Computed values

At the r2SCAN+rVV10 level, CuAu-ordered GaAs0.5P0.5 (P-4m2, No. 115) shows a net magnetic moment μ of 0.0 Bohr magnetons per atom.
According to HSE06, IrSe2 (Pnma) has a calculated E_g (direct) of 1.01 eV.
According to r2SCAN, Y3AsTe2 (I4/mmm) has a volumetric mass density of 5.92 g/cm^3, a ΔE vs. competing phases of 40 meV atom⁻¹, a cohesive energy per atom of 4.95 eV atom⁻¹ and an electronic DOS g(E_F) of 0.34 per eV per atom.
At the r2SCAN level, Sn2Cu2Th (P4/nmm, No. 129) shows a {001} Wulff area fraction of 0.0 %.
At the r2SCAN level, the (110) surface of Hf4C3 (C2/c) shows a work function of 3.6 eV.
At the r2SCAN level, CoFe4Ge2 (R-3m, No. 166) shows a shear modulus of elasticity of 64 GPa and a Young's modulus E of 167 GPa.
At the r2SCAN level, the (20-3) surface plane of InB15As8P8 (C2, No. 5) shows a surface formation energy of 1.4 J m-2.
At the HSE06 level, Zn3NdAs3 (Ama2, No. 40) (remark: 4f levels left out) shows a calculated electronic band gap of 0.5 eV.
According to HSE06, orthorhombic SnMgN2 has a V/N of 14 Å³ per atom.
According to r2SCAN+D4, Bi3SbTe6 (R3m) has an E_f of -0.2 eV atom⁻¹.
At the r2SCAN, averaged at 300 K, over all directions level, BeZnSi2N4 (Pc, No. 7) shows an avg. m_h* of 1.46 mₑ.
At the r2SCAN level, the (001) surface plane of Bi2Pb5S8 (Cmcm, No. 63) shows a surface formation energy of 0.2 J m-2.
According to revTPSS, Ni9GaB8 (Cmcm) has a net magnetic moment μ of 0.0 Bohr magnetons per atom.
According to HSE06, AlGaZnO4 (Imma, No. 74) has a V/N of 10 Å³ per atom.
According to HSE06, ordered ZnSnSb1.5P0.5 (C2, No. 5) has a net magnetic moment μ of 0.0 Bohr magnetons per atom.
At the r2SCAN level, Al5Pd2 (C2/c, No. 15) shows a volumetric mass density of 5.20 g/cm^3, a ΔE vs. competing phases of 43 meV atom⁻¹, a cohesive energy per atom of 4.27 eV atom⁻¹ and an electronic DOS g(E_F) of 0.21 per eV per atom.